Within detailed balance with unit sticking on rev-vdW-DF2, HCl on the mixed aluminum/nickel-terminated NiAl (110) surface (remark: this method missed its lab check on binding energies) is found to have a log10 of the desorption rate constant in s⁻¹ (200 °C) of 11.6, a log10 of the desorption rate constant in s⁻¹ (300 °C) of 11.9 and a log10 of the desorption rate constant in s⁻¹ (400 °C) of 12.1.

Within detailed balance with unit sticking on rev-vdW-DF2, the CH3NHCHCH2/Rh(111) adsorption system (remark: this method missed its lab check on binding energies) is found to have a log10 of the desorption rate constant in s⁻¹ (200 °C) of -2.2, a log10 of the desorption rate constant in s⁻¹ (300 °C) of 1.4 and a log10 of the desorption rate constant in s⁻¹ (400 °C) of 3.9.

Within detailed balance with unit sticking on optB88-vdW//rev-vdW-DF2, CH2NH adsorbed on Al-terminated θ-CuAl2(001) (remark: the same calculation in rev-vdW-DF2 missed its lab check on binding energies) is found to have a log10 of the desorption rate constant in s⁻¹ (200 °C) of -8.9, a log10 of the desorption rate constant in s⁻¹ (300 °C) of -4.2 and a log10 of the desorption rate constant in s⁻¹ (400 °C) of -1.0.

HCl on the Si-terminated (10-12) surface of NbSi2 was studied in detailed balance with unit sticking on r²SCAN+rVV10//rev-vdW-DF2 (remark: the same calculation in rev-vdW-DF2 missed its lab check on binding energies), where its log10 of the desorption rate constant in s⁻¹ (200 °C) equals 11.9, its log10 of the desorption rate constant in s⁻¹ (300 °C) equals 12.1 and its log10 of the desorption rate constant in s⁻¹ (400 °C) equals 12.3.

Within detailed balance with unit sticking on rev-vdW-DF2, CH3CH(CH3)NCH2/NiSi(010) (Ni/Si-terminated, axis convention b < a < c) (remark: this method missed its lab check on binding energies) is found to have a log10 of the desorption rate constant in s⁻¹ (200 °C) of -7.7, a log10 of the desorption rate constant in s⁻¹ (300 °C) of -3.2 and a log10 of the desorption rate constant in s⁻¹ (400 °C) of -0.1.

SiO on the silicon-terminated PtSi(011) surface, Miller index referred to axes b < a < c was studied in detailed balance with unit sticking on RPBE//rev-vdW-DF2 (remark: the same calculation in rev-vdW-DF2 missed its lab check on binding energies), where its log10 of the desorption rate constant in s⁻¹ (200 °C) equals -4.1, its log10 of the desorption rate constant in s⁻¹ (300 °C) equals -0.5 and its log10 of the desorption rate constant in s⁻¹ (400 °C) equals 2.0.

Within detailed balance with unit sticking on RPBE//rev-vdW-DF2, CH3C(CH3)NCCH on the mixed cobalt/silicon-terminated CoSi (100) surface (remark: the same calculation in rev-vdW-DF2 missed its lab check on binding energies) is found to have a log10 of the desorption rate constant in s⁻¹ (200 °C) of 5.9, a log10 of the desorption rate constant in s⁻¹ (300 °C) of 8.3 and a log10 of the desorption rate constant in s⁻¹ (400 °C) of 9.9.

Ta(CH3O)5 on the Al-terminated (110) surface of Al3Ta was studied in detailed balance with unit sticking on r²SCAN+rVV10//rev-vdW-DF2 (remark: the same calculation in rev-vdW-DF2 missed its lab check on binding energies; some starts fell apart, so it may be short-lived), where its log10 of the desorption rate constant in s⁻¹ (200 °C) equals -19.1, its log10 of the desorption rate constant in s⁻¹ (300 °C) equals -12.2 and its log10 of the desorption rate constant in s⁻¹ (400 °C) equals -7.4.

the MoOBr2/Mo(321) adsorption system was studied in detailed balance with unit sticking on r²SCAN+rVV10//rev-vdW-DF2 (remark: the same calculation in rev-vdW-DF2 missed its lab check on binding energies; a pose with a barely broken bond is lower; some starts fell apart, so it may be short-lived), where its log10 of the desorption rate constant in s⁻¹ (200 °C) equals -52.4, its log10 of the desorption rate constant in s⁻¹ (300 °C) equals -40.0 and its log10 of the desorption rate constant in s⁻¹ (400 °C) equals -31.3.

F* on N/Ti-terminated TiN(100) was studied in detailed balance with unit sticking on r²SCAN+rVV10//rev-vdW-DF2 (remark: the same calculation in rev-vdW-DF2 missed its lab check on binding energies), where its log10 of the desorption rate constant in s⁻¹ (200 °C) equals -43.9, its log10 of the desorption rate constant in s⁻¹ (300 °C) equals -33.7 and its log10 of the desorption rate constant in s⁻¹ (400 °C) equals -26.6.

Within detailed balance with unit sticking on optB88-vdW//rev-vdW-DF2, the BHF2/Ru(0001) adsorption system (remark: the same calculation in rev-vdW-DF2 missed its lab check on binding energies) is found to have a log10 of the desorption rate constant in s⁻¹ (200 °C) of 6.3, a log10 of the desorption rate constant in s⁻¹ (300 °C) of 7.9 and a log10 of the desorption rate constant in s⁻¹ (400 °C) of 9.0.

SiH2Br2 on the Si-terminated (110) surface of Mo3Si was studied in detailed balance with unit sticking on RPBE//rev-vdW-DF2 (remark: the same calculation in rev-vdW-DF2 missed its lab check on binding energies; some starts fell apart, so it may be short-lived), where its log10 of the desorption rate constant in s⁻¹ (200 °C) equals 8.7, its log10 of the desorption rate constant in s⁻¹ (300 °C) equals 10.2 and its log10 of the desorption rate constant in s⁻¹ (400 °C) equals 11.2.